Simulation summary

cubic beryllium zinc sulfide (BeZn3S4) (#215)
functional: r2SCAN
me*: 0.25 m₀

orthorhombic Au-Ag-Sn compound Au5Ag6Sn (#71), (001)-oriented surface, 12.3 Å slab
functional: HSE06
remark: doubtful
DOS near EF (about ±0.2 eV): 0.212 states/eV per atom

monoclinic Ge4SSe2Te (#6), nanosheet, 1L
functional: r2SCAN+rVV10+SOC
ΔEf: -0.05 eV/atom

monoclinic Ag-Zn-Ga compound Ag5Zn2Ga4 (#12)
functional: SevenNet-l3i5 (machine-learned potential)
remark: without LO-TO splitting
ω_max(Γ): 178 cm⁻¹

Cd3Hg2S4Te (Imm2), (100) surface, 8.5 Å film
functional: HISS
computed smallest direct gap: 1.889 eV

orthorhombic MgCd2STe2 (#44)
functional: r2SCAN
cell volume per atom: 30.8 Å³ per atom

Sr2AuSb (Fm-3m), (110) surface, 13.7 Å film
functional: HLE17
E_vac − E_VBM: 3.78 eV

monoclinic magnesium metasilicate (#8)
functional: PBEsol
lattice parameter a: 12.18 angstrom
b-axis length: 2.813 angstrom
unit-cell edge length c: 5.988 angstrom
density ρ: 3.366 g/cm^3
⟨dNN⟩: 1.744 angstrom
cell angle beta (conventional cell): 105.0 deg
measured: MgSiO3 (orthopyroxene, Pbca): density = 3.198 g/cm³